* Y-O bond breaking by H2O in the water-solvated Y(OH)2(H2O)-OY(OH)2(H2O) cluster model of Y2O3, 3 further explicit waters, in pure water, hydrolysis: ωB97M-V/SMD//B3LYP-D4 (remark: this method missed its lab check; the change with temperature is unreliable; the metal has fewer neighbors than in many solids, so may react far more easily than its film; the metal may hold too few waters; ωB97M-V's barriers on metals are below measured ones; forms with a further bridge, which can be much lower, were left out) Gibbs energy barrier at 80 °C (largest rise from the reactants or any minimum reached first) 38.6 kJ/mol, log10 of the Eyring rate per bond in s⁻¹ (80 °C, in pure water) 7.2, Gibbs energy barrier at 160 °C (largest rise from the reactants or any minimum reached first) 41.4 kJ/mol, log10 of the Eyring rate per bond in s⁻¹ (160 °C, in pure water) 8.0
* pristine m-ZrO2(001), ordered monolayer of the thiol C6H6S (R-SH → RS* + H*, R = phenyl, H* on a surface anion), 2.48 molecules per nm², 2 per cell: optB88-vdW on rev-vdW-DF2 geometries (remark: this kind of calculation missed its lab check; such changes were mostly too negative; the surface may rebuild to a lower form) change in work function on coating (the step in the vacuum level, with no band bending) -0.74 eV
* the third intermediate in the aqueous cleavage of the Ti-N bond of Ti(NH2)3-NHTi(NH2)3 (a cluster model of a nitrogen-rich nitride of Ti) by HO2⁻ (keeping its O-O bond), 3 further explicit waters, etchant at 1 mol/L, a path on which the metal first binds the new group; at this point: with the bond whole and a new group other than water on the metal: B3LYP-D4/C-PCM Ti-N distance (bond to the leaving group) 2.128 Å
* glassy In2O3, In atom (bonded to 6 O; 2.81 Å from the defect) at an O vacancy holding two H (charge +2; as one H on metal and a hydroxyl; the missing O was bonded to 4 In; nearest metals In at 2.0 Å, In at 2.3 Å, In at 2.4 Å, In at 2.9 Å and In at 4.0 Å): LAK on r2SCAN geometries (remark: such values missed their lab check, which had only other elements; a learned potential made the glass) quadrupole coupling C_Q of ¹¹⁵In -115 MHz
* trigonal divanadium nitride [P-31m], Ti_V: r2SCAN Bader charge of Ti 1.30 e, magnetic moment of Ti 0 μB, relaxation volume 2.3 Å³, shortest Ti-N distance 2.02 Å
* H-passivated Si(100)-2×1 (one H on every dimer atom) after an uptake of 5.1 HCl/nm², recoil ejection of SiH3 from the surface, kick along the outward normal to the group SiH3 as a whole, which has 1 Si-Si bond to the surface and whose Si lies 2.39 Å below the highest atom, 1.18 nm² cell at 0 K, one trajectory after a recoil of 4.047 eV: r2SCAN molecular dynamics force pulling the SiH3 back (at 10.43 fs) 2.16 eV/Å, force pulling the SiH3 back (at 23.01 fs) 2.18 eV/Å, force pulling the SiH3 back (at 38.41 fs) 1.75 eV/Å, force pulling the SiH3 back (at 62.61 fs) 0.93 eV/Å, force pulling the SiH3 back (at 97.7 fs) 0.29 eV/Å, force pulling the SiH3 back (at 147.89 fs) -0.04 eV/Å
* cubic yttria, (Si_Y–N_O) defect complex, charge +3, spin 1/2, on the Y site with 6 O at a mean 2.28 Å, about C1 symmetry, nucleus: O with 3 Y at 2.17 to 2.19 Å, 2.99 Å from the atom with the most spin: DD-PBE0 on HSE06 geometries isotropic ¹⁷O hyperfine coupling a -6.39 MHz, axial ¹⁷O hyperfine coupling b (A∥ = a + 2b) -4.00 MHz, quadrupole coupling eQVzz/h of ¹⁷O 0.99 MHz, net spin on the atom (in its Voronoi cell) 0.023 electrons
* one Pb atom on suspended single-layer 1H-MoSe2 containing one Mo vacancy, where it lands: r2SCAN+rVV10 Bader charge of Pb 0.83 e, Hirshfeld moment of Pb 0.05 μB, net spin moment 2 μB, shortest Pb-Se distance 2.70 Å
* gallium antimonide-I, Sb_Ga, charge 0, atom: Ga with 4 Sb at 2.65 Å, 4.4 Å from the defect: HSE06 ΔSCF on r2SCAN geometries (remark: such values missed their lab check, which had only other elements; one k-point can split like atoms by about 0.3 eV) core-level Ga 2p binding-energy shift (relative to the perfect crystal) 0.06 eV
* HfO2 [Pca21], Sc on Hf's site next to Ta on Hf's site, charge +1, spin 1/2, about C1 symmetry, nucleus: Hf with 7 O at 2.01 to 2.24 Å, 2.24 Å from the atom with the most spin: DD-PBE0 on HSE06 geometries (remark: the electron may be partly the host's own) net spin on the atom (in its Voronoi cell) -0.012 electrons
* amorphous In-Zn oxide (In:Zn = 1:5), Zn atom (neighbours O at 1.93, 1.96, 2.02 and 2.09 Å; nearest metal Zn at 2.74 Å), defect-free, quenched sample 4: r2SCAN ΔSCF (remark: not checked against measurements; a learned potential made the glass) core-level Zn 2p binding-energy shift (relative to its element's mean in the defect-free film) -0.11 eV
* Ti interstitial near the SiO2/Si(001) interface (model 2), 1.0 Å into the Si from interface 1, bonded to 3 O + 1 Si at charge +2, bonded to 3 O + 1 Si at charge -1: HSE06 (remark: one site in one model; shallow levels aren't counted) stable charge with the Fermi level at the VBM of Si 1 e, stable charge with the Fermi level at the CBM of Si -1 e
* 4H-silicon carbide, (Si_C–F_C) defect complex, 4H polytype, charge -1, on the C site with 4 Si at 1.89 Å, atom: C with 4 Si at 1.83 to 1.90 Å, 3.9 Å from the defect: r2SCAN ΔSCF (remark: such values missed their lab check) core-level C 1s binding-energy shift (relative to the same site in the perfect crystal) -0.74 eV, core-level C 1s binding-energy shift (relative to the mean over C's sites in the perfect crystal) -0.77 eV, initial-state part of the C 1s shift (relative to the same site in the perfect crystal) -0.67 eV, final-state (screening) part of the C 1s shift (relative to the same site in the perfect crystal) -0.07 eV
* t-phase Hf0.75Zr0.25O2 (P42/nmc) with 12.5% Sc (cation-site basis) and 3.12% compensating O vacancies (O-site basis), stress-free, one quasi-random Hf21Zr7Sc4O62 cell: r2SCAN+rVV10 mean Born effective charge of Sc 3.92 e, mean Born effective charge of Hf 5.24 e, mean Born effective charge of Zr 5.37 e, mean Born effective charge of O -2.64 e
* amorphous HfAl2O5, reaction Hf-O + NH3 → Hf-NH2 + H-O of one molecule with one Hf-O bond, lowest found in a search over such bonds: r2SCAN+rVV10 (remark: barely checked against measurements; a learned potential made the glass; probably about 0.2 eV too low, to judge by coupled cluster on molecules; the search is unsure in glasses with a metal; the molecule may have easier ways to react; the attacked bond doesn't fully break; a higher saddle may lie on the way) transition-state energy (relative to the free gas and the empty glass) -0.13 eV
* rutile germania [P42/mnm], (Ga_Ge–Al_Ge) defect complex, charge -1, spin 1/2, about Cs symmetry, nucleus: Ga with 6 O at 1.89 to 2.05 Å, part of the defect, 2.05 Å from the atom with the most spin: HSE06 quadrupole coupling eQVzz/h of ⁶⁹Ga -13.8 MHz, field-gradient asymmetry η 0.59, net spin on the atom (in its Voronoi cell) -0.006 electrons, net s spin on the atom (in its PAW sphere) -0.002 electrons, net p spin on the atom (in its PAW sphere) -0.005 electrons, net d spin on the atom (in its PAW sphere) -0.001 electrons
* splitting of chemisorbed CH3CH(CH3)NCHCH3 into adsorbed CH3CH(CH3)NCCH3 and a hydrogen adatom on Al-terminated Ni2Al3(10-11): harmonic transition-state theory on RPBE//rev-vdW-DF2 log10 of the forward rate constant in s⁻¹ (200 °C) 9.7, log10 of the forward rate constant in s⁻¹ (300 °C) 10.3, log10 of the forward rate constant in s⁻¹ (400 °C) 10.8, log10 of the backward rate constant in s⁻¹ (300 °C, per site at unit coverages) 11.7, log10 of the reaction probability per collision from the gas (300 °C) -0.2
* diffusion of the interstitial H along the coincidence interface of Si-terminated NiSi2(111) with Ta-terminated WC-type TaN(0001), matched at 7:12 surface cells, rotated by 10.9°, TaN strained by -1% and -1%: r2SCAN (remark: this method missed its lab check; an idealized interface) migration barrier (along [-101]) 1.16 eV, migration barrier (along [1-21]) 1.16 eV, migration barrier in the easiest direction minus the bulk's 0.89 eV, migration barrier in the easiest direction minus the bulk's, plus the segregation energy -1.06 eV
* Ge-S bond breaking by H2O in the water-solvated GeH2(OH)-SGeH3 cluster model of GeS2, 3 further explicit waters, in pure water, associative path: PBE0-D3(BJ)/SMD//B3LYP-D4 (remark: this method missed its lab check; the change with temperature is unreliable; rough, as its top isn't a saddle) log10 of the Eyring rate per bond in s⁻¹ (80 °C, in pure water) -0.8, log10 of the Eyring rate per bond in s⁻¹ (160 °C, in pure water) 0.0
* hexagonal zirconium diboride [P6/mmm], carbon hopping between interstitial positions, on the way C takes a site of B and pushes that atom out: r2SCAN (remark: not checked against measurements) migration barrier for diffusion within the (001) plane (without zero-point energy) 1.30 eV, migration barrier for diffusion within the (001) plane (with zero-point energy) 1.24 eV
* otherwise bare InSb(110), reaction C(CH3)3* → H* + CH2C(CH3)2(g) (β-hydride elimination; the group's β H atom goes to the In atom that bore the alkyl) at two bonded surface atoms (In-C(CH3)3 and bare Sb), 1.80 nm² cell: HSE06-D3(BJ)//r2SCAN+rVV10 (remark: not checked against measurements; its electronic state is in doubt) reaction energy (to the separated products) 1.53 eV
* Ru-on-Ru(10-11) thermal ALD (Ru(PhEt)(chd) → H2), doses: 10 Pa for 2 s then 100 Pa for 10 s, with 5 s purges, PhEt: ethylbenzene, chd: 1,3-cyclohexadiene: a mean-field microkinetic model on optB88-vdW//rev-vdW-DF2 (worse than guessing on published processes) (remark: this model missed its lab check; the model has no sink for the precursor's carbon, so any that stays limits growth; self-limited growth, with solid C favoured) net Ru growth per cycle (300 °C) 0.45 atoms/nm², net Ru growth per cycle (400 °C) 1.1 atoms/nm²
* amorphous 2:3:1 indium-gallium-zinc oxide, O atom (bonded to 1 In and 2 Ga; 2.88 Å from the defect) at an O vacancy (charge 0; the missing O was bonded to 2 Ga and 1 Zn; nearest metals Ga at 1.6 Å, Ga at 1.7 Å, Zn at 2.7 Å, Ga at 3.4 Å and Zn at 3.5 Å): r2SCAN (remark: not checked against measurements; a learned potential made the glass; with the core hole its sign may differ) initial-state O 1s binding-energy shift (relative to its element's mean in the defect-free film) 0.29 eV, initial-state O 1s binding-energy shift (relative to the same atom without the defect) -0.23 eV
* amorphous gallium-zinc oxide (1:5 Ga:Zn), Zn atom (with a share of the trapped electrons; neighbours O at 2.05, 2.06 and 2.14 Å; nearest metal Zn at 2.42 Å; 3.67 Å from the defect) at interstitial H (charge -1; as a hydroxyl; nearest metals Zn at 2.3 Å, Zn at 2.3 Å, Zn at 2.4 Å, Zn at 2.6 Å and Zn at 2.9 Å): LAK on r2SCAN geometries (remark: such values missed their lab check; a learned potential made the glass; it may ionize in a larger cell; metals trap two of the electrons, and in HSE06 such forms are almost never as stable as charge +1; includes a lasting rearrangement of the glass) quadrupole coupling C_Q of ⁶⁷Zn 34.9 MHz, field-gradient asymmetry η 0.05